Computed values

[rigid-ion Morse (force field)] Ba4ZrSnTi2O12 in Pmm2 (remark: doubtful): volume = 13.6 A^3/atom
[SCAN] strontium iridium phosphide (SrIrP) in P2_13, No. 198: density of states N(E) averaged over approximately EF ± 0.4 eV = 0.222 states/eV per atom
[r²SCAN] ZnHgSTe in P3m1, No. 156, neutral vacancy on the Hg sublattice, supercell of 36 atoms: mean outward NN displacement Δr around the defect = -0.137 angstrom, max. displacement of host atoms = 0.253 angstrom
[PBE] platinum silicide (Pt2Si3) in P6_3/mmc, No. 194, neutral vacancy on the Si sublattice (6-fold site), Si-rich limit, 30-atom supercell (remark: doubtful: it includes the strain energy of another functional's geometry): ΔEf = 0.86 eV
[PBE] Al5AsSb4 in R3m: directional harmonic mean hole mass ⟨1/mh*⟩⁻¹ = 0.191 mₑ
[PBEsol] nickel (Ni) in Fm-3m, No. 225, substitutional Au dopant, on 1 of 27 sublattice sites (remark: doubtful): M_tot per cell = 15.58 μ_B
[PBE+D3(BJ)] pyrite-type ZnSe2 in Pa-3, (110) surface, 9.0 Å film: electron affinity = 4.36 eV
[LDA] diboron trioxide (B2O3) in R-3c, No. 167, free-standing 2D crystal, 2 layers thick: directional harmonic mean hole mass ⟨1/mh*⟩⁻¹ = 1.253 mₑ
[PBEsol] Si3C in Imm2, No. 44: longitudinal sound speed in the polycrystalline material = 9.193 km/s, aggregate shear-wave velocity VS = 5.194 km/s, ΘD (elastic) = 701.4 K
[PBEsol] Ta in Im-3m, (111) surface, 7.6 Å film: avg. NN distance rNN = 2.686 angstrom, geometric slab thickness excluding atomic radii = 6.038 angstrom, closest atom–atom distance = 2.606 angstrom
[PBEsol] Mo3CrN4 in P-6m2, (11-20) surface, 5.6 Å film (remark: doubtful): workfunction = 4.30 eV
[MACE-MPA-0+D3(BJ) (machine-learned potential)] Ga4Se3S in Cm, No. 8: bulk modulus = 37 GPa
[PBEsol+D3(BJ)] dicopper sulfate (Cu2SO4) in Fddd, No. 70, free-standing 2D crystal, 3 layers thick: theoretical direct band gap = 1.651 eV
[LDA] Pt2SSe3 in Pm, No. 6, free-standing 2D crystal, 1 layer thick (remark: doubtful): electron affinity = 4.47 eV
[PBEsol] beryllium iron nickel silicide (BeFeNiSi) in F-43m, No. 216, (110) surface plane, 9.5 Å thick (remark: doubtful): avg. NN distance rNN = 2.280 angstrom, geometric slab thickness excluding atomic radii = 7.740 angstrom, closest atom–atom distance = 2.235 angstrom
[r²SCAN] SnGeSi in P3m1, No. 156, neutral vacancy on the Sn sublattice (next to 4 Ge), supercell of 24 atoms: mean outward NN displacement Δr around the defect = -0.305 angstrom, max. displacement of host atoms = 0.503 angstrom
[r²SCAN] Na3As-type trilithium phosphide, P-site S, on 1 of 6 sublattice sites (remark: doubtful: the moment doesn't fit the electron count, so bands are partly filled on this k-mesh): M_tot per cell = 0.849 μ_B, highest spin magnetic moment among all atomic sites = 0.011 μ_B
[LDA] AlBAs2 in R3m, No. 160, As-site Si (next to 1 B), on 1 of 14 sublattice sites: lattice parameter along the a axis = 3.618 angstrom, cell parameter along the c axis = 18.61 angstrom, average distance from the dopant site to its nearest neighbor = 1.986 angstrom, volumetric strain based on volume per atom = -0.841 %
[PBEsol] intermetallic NiZnSn2 in P-3m1, No. 164, Zn-site Ag, doped with 16.7% silver and biaxially strained by -2% in the (0001) plane: density of states N(E) averaged over approximately EF ± 0.4 eV = 0.391 states/eV per atom
[PBE] Bi3SbS6, neutral vacancy on the Bi sublattice (site 3 of 3) in a sheet, supercell of 30 atoms (remark: doubtful): ionization potential (IP) = 5.47 eV
[PBEsol] manganese aluminum telluride (MnAl2Te4) in Fmm2, No. 42: lattice parameter along the a axis = 8.328 angstrom, b lattice parameter = 8.337 angstrom, cell parameter along the c axis = 12.23 angstrom
[r²SCAN+D3(BJ)] Sn4Se5S3 in Cm, sheet, 3 layers: avg. NN distance rNN = 2.634 angstrom, thickness t measured between outermost atomic centres = 15.50 angstrom, average interlayer spacing = 6.156 angstrom
[LDA] nickel ruthenium silicide (Ni3RuSi8) in Pm-3m, No. 221, neutral vacancy on the Ni sublattice, 24-atom cell, μi = μi(pure element) (remark: doubtful: it includes the strain energy of another functional's geometry): ΔEf = 2.57 eV
[PBEsol] nickel copper antimonide (NiCuSb2) in P-3m1, No. 164, (11-20) surface plane, 8.1 Å thick: workfunction = 4.58 eV